Simulation summary

crystal, symmetry, theory, result
La2MnAuN, P4/mmm, r2SCAN, total magnetic moment per atom 0.00 μB per atom
Na2LaCO7P, P21/m, r2SCAN, electron effective mass 3.60 m₀
NiSbO4, I41md, r2SCAN+U, interband ε2 at 0.5 eV 8.0; interband ε2 at 0.75 eV 8.3; interband ε2 at 1 eV 13; interband ε2 at 1.25 eV 16; interband ε2 at 1.5 eV 8.7; interband ε2 at 2 eV 3.1
ThZnN2, R-3m, r2SCAN shifted to the HSE06 gap, photon energy hν at the 1 per micron onset of direct absorption 3.26 eV; computed absorption edge offset above Eg 0.18 eV; photon energy hν at the 10 per micron onset of direct absorption 3.38 eV; α_direct at λ = 589 nm 0.00 per μm; theoretical maximum power conversion efficiency of a 0.5 μm thick solar cell from direct absorption 2.4 %
SnAuSc4N2, P-6m2, r2SCAN, plasma energy 3.36 eV; √⟨v_F²⟩ 4.47 ×10⁵ m/s; interconnect figure of merit ρλ 21.0 ×10⁻¹⁶ Ω m²; lowest Drude plasma frequency 1.21 eV; largest intraband plasma frequency 4.03 eV; electrical resistivity times electron mean free path (ρ·λ) for transport along the best axis 14.9 ×10⁻¹⁶ Ω m²
CaNaRb2Cl5, Cmcm, r2SCAN+rVV10 shifted to the HSE06 gap, long-wavelength index of refraction 1.62; ε∞ 2.63; refractive index at 589 nm 1.64; birefringence in the long-wavelength limit 0.013; double refraction for 589 nm light 0.014; Abbe value 48
MnY2F8, C2/m, r2SCAN+U, nearest-neighbour Y–F distance 2.21 Å; nearest-neighbour Mn–F distance 2.22 Å
CsNaMnBr4, P21/m, HSE06, size of the largest magnetic moment inside any manganese atomic sphere 4.39 μ_B
Pt12MnTi3, P4/mmm, r2SCAN, density of states at the Fermi energy 0.49 per eV per atom
In3AuPd4, P4/mmm, r2SCAN, unscreened plasma energy of the conduction electrons 6.72 eV; minimum Drude plasma frequency over polarization directions 6.66 eV; lowest plasmon frequency 11.15 eV; plasmonic quality factor −ε1/ε2 at 633 nm 1.1; solar absorptance of an opaque sample 29 %; daylight transmission at 10 nm thickness 52 %
V5MnO12, C2, r2SCAN+U, bulk modulus K 64 GPa
Bi6SnIn2Ba3, P-3m1, r2SCAN+rVV10, D(EF) with spin-orbit interaction 0.50 per eV per atom